Computed values

Calculations on HfSnS4 [P-3m1] (at 1 GPa) with LDA+SOC yield a conduction-band effective mass of 0.41 m0.

Calculations on ordered Hf₀.₅Zr₀.₅O₂ [Pmmn] with DFT-PBE yield a conduction-band effective mass of 0.92 m0.

With DFT-PBE, we obtain for Y2O3 [R-3c] (-2.4% biaxial strain in the (11-20) plane) a conduction-band effective mass of 0.52 m0.

With r²SCAN+rVV10, we obtain for ordered Mg₀.₆Zn₀.₄Se [I4/mmm] (at 20 GPa) a conduction-band effective mass of 0.29 m0.

Calculations on perovskite KZnF3 [Pm-3m] (-1% uniaxial strain along [001]) with DFT-PBEsol yield a conduction-band effective mass of 0.44 m0.

With SCAN, we obtain for Cs₂AgYCl₆ [P4/mmm] a conduction-band effective mass of 0.71 m0.

With PBEsol+D3(BJ), we obtain for ordered In₀.₇₅Al₀.₂₅N [Pm] (biaxial ε_∥ = +1.5%, (001) plane) a conduction-band effective mass of 0.07 m0.

Calculations on Cd₂HfPbO₆ [I4/m] with vdW-DF-cx yield a conduction-band effective mass of 0.17 m0.

Calculations on Be₃ZnO₄ [Amm2] with RPBE yield a conduction-band effective mass of 0.46 m0.

Calculations on Mg₂TlAlCl₈ [Cmmm] with DFT-PBEsol yield a conduction-band effective mass of 0.65 m0.

With DFT-PBEsol, we obtain for HfSnO₄ [P2/c] a conduction-band effective mass of 0.44 m0.

Calculations on LaYO3 [P21/m] with PW91 yield a conduction-band effective mass of 1.19 m0.

With DFT-PBEsol, we obtain for In5P4Sb [I-4] a conduction-band effective mass of 0.03 m0.

With DFT-PBE, we obtain for ScGaAlN₃ [P3m1] ([11̄00]–[112̄0] shear strain: +3.6%) a conduction-band effective mass of 0.46 m0.

With DFT (LDA), we obtain for ordered YIn₀.₅Ga₀.₅O₃ [P6̄m2] ([112̄0]–[0001] shear strain: +1.2%) a conduction-band effective mass of 0.36 m0.

Calculations on hexagonal BN (biaxial ε_∥ = -3%, (0001) plane) with rev-vdW-DF2 yield a conduction-band effective mass of 0.52 m0.

Calculations on ordered WS₀.₅Se₀.₅Te [P3m1] with r²SCAN+rVV10 (remark: doubtful) yield a conduction-band effective mass of 0.50 m0.

With DFT-r2SCAN, we obtain for Cd3Br4Cl2 [P-1] (-1.2% biaxial strain in the (100) plane) a conduction-band effective mass of 0.31 m0.

Calculations on ordered TiGe₀.₅Si₀.₅O₄ [C2/m] (keeping the Sn₂GeSiO₈ lattice) with DFT-PBEsol yield a conduction-band effective mass of 0.55 m0.

With DFT-PBE, we obtain for LaScAl₂O₆ [P4/mmm] a conduction-band effective mass of 0.82 m0.

With DFT-r2SCAN, we obtain for GeC2O6 [C2] a conduction-band effective mass of 0.76 m0.

Calculations on zinc blende Si₀.₅Ge₀.₅ (under uniaxial strain of +1% in the [111] direction) with GFN1-xTB (tight binding) yield a conduction-band effective mass of 0.31 m0.

With DFT-PBEsol, we obtain for Ge2N2O [Cmc21] (-1.2% biaxial strain in the (100) plane) a conduction-band effective mass of 0.32 m0.

With DFT-PBEsol, we obtain for HfSi₅N₈ [R3̄m] (keeping the GeSi₅N₈ lattice) a conduction-band effective mass of 0.43 m0.